First-principles data

At the PBEsol+DMFT level, a (110)-oriented MnAuAg surface in I4mm (7.1 Å thick layer) shows a calculated electronic band gap of 0.00 eV.

According to DFT (LDA), a (100) film of YIr<sub>2</sub>P<sub>2</sub> (thickness ≈ 8 Å, indices referred to the ordered cell) has a calculated electronic band gap of 0.00 eV.

At the PBEsol0 level, SrGe2Sb2 in C2/m shows a calculated electronic band gap of 0.20 eV.

According to r2SCAN+D3(BJ)+SOC, Nb2CSi in P63/mmc has a calculated electronic band gap of 0.00 eV.

At the DFT-HSE06 level, a (100)-oriented SrCoRuGe<sub>2</sub> surface in I-4m2 (8.2 Å thick layer) shows a calculated electronic band gap of 0.36 eV.

At the rVV10 level, a sheet of NiSe in R-3m (2 ML) shows a calculated electronic band gap of 0.00 eV.

At the GAM level, a (001)-oriented Ni<sub>2</sub>PtF<sub>8</sub> surface in C2/m (4.2 Å thick layer) (remark: not the ground state) shows a calculated electronic band gap of 0.74 eV.

According to HSE12s, CuPtSb in Cmce has a calculated electronic band gap of 0.00 eV.

According to DFT-HSE06, BaCa<sub>2</sub>P<sub>2</sub> in P-3m1 has a calculated electronic band gap of 2.17 eV.

At the HISS level, avogadrite (KBF4) in Pnma shows a calculated electronic band gap of 11.53 eV.

At the DFT-r2SCAN level, a (110) film of Mg3Ir2Ag (about 11 Å thick (on the ordered crystal's own axes), with Au for the outermost Ag) shows a calculated electronic band gap of 0.00 eV.

According to HSEsol, a (010)-oriented Ba<sub>2</sub>HfOS<sub>3</sub> surface in Immm (12.4 Å thick layer) has a calculated electronic band gap of 2.22 eV.

At the DFT-r2SCAN level, SnNi<sub>2</sub>Se<sub>2</sub>S in C2/m shows a calculated electronic band gap of 0.00 eV.

At the DFT-r2SCAN level, the (010) facet of brookite (TiO<sub>2</sub>) (9.2 Å thick layer) shows a calculated electronic band gap of 2.99 eV. In the lab, bulk TiO2 (brookite, Pbca) shows a band gap of 3.2 eV.

According to optB88-vdW, Zr2O in Pnnm has a calculated electronic band gap of 0.00 eV.

At the r2SCAN+SOC level, a (10-10)-oriented Mg<sub>3</sub>La<sub>3</sub>PdIn<sub>2</sub> surface in P-62m (13.2 Å thick layer) shows a calculated electronic band gap of 0.00 eV.

According to vdW-DF-cx, Ta<sub>2</sub>Ru<sub>3</sub> in I4/mmm has a calculated electronic band gap of 0.00 eV.

According to DFT-HSE06, a (10-10)-oriented SrMg<sub>2</sub>Ag<sub>2</sub>Sn<sub>2</sub> surface in R-3m (4.1 Å thick layer) has a calculated electronic band gap of 0.00 eV.

At the DFT-HSE06 level, a (110)-oriented LaTa<sub>2</sub>Fe<sub>3</sub> surface in P4/mmm (4.3 Å thick layer) shows a calculated electronic band gap of 0.00 eV.

At the MS0 level, the (010) surface of Rb2Cd2OSe2 in C2/m (10.6 Å film) shows a calculated electronic band gap of 1.94 eV.

At the DFT-HSE06 level, the (001) surface of TaV5W6 in Immm (13.0 Å film) shows a calculated electronic band gap of 0.00 eV.

According to DFT-HSE06, Mg<sub>3</sub>HfTi<sub>2</sub>Pd<sub>6</sub> in Cmmm has a calculated electronic band gap of 0.00 eV.

According to DFT-HSE06, a (001) film of SrZn (≈12 Å thick, Zn → Hg substitution at the outermost Zn sites) has a calculated electronic band gap of 0.00 eV.

According to DFT (LDA), Ba<sub>2</sub>IrBiO<sub>6</sub> in P-1 has a calculated electronic band gap of 0.00 eV.